YPb3 (space group Pm-3m) by PET-MAD-S 1.6 (machine-learned potential) => isotropic shear modulus μ (Hill approximation) 6.89 GPa, Hill Young's modulus EH 19.81 GPa, elastic stiffness c11 54.78 GPa, elastic stiffness c12 50.41 GPa, elastic stiffness c44 14.14 GPa, Poisson's ratio νH in the Hill approximation 0.436
ordered Hf0.25Zr0.75O2 (space group R-3m) by MACE-MPA-0 (machine-learned potential) => isotropic shear modulus μ (Hill approximation) 86.88 GPa, Hill Young's modulus EH 232.0 GPa, elastic stiffness c11 347.7 GPa, elastic stiffness c12 148.5 GPa, elastic stiffness c13 206.6 GPa, elastic stiffness c33 292.8 GPa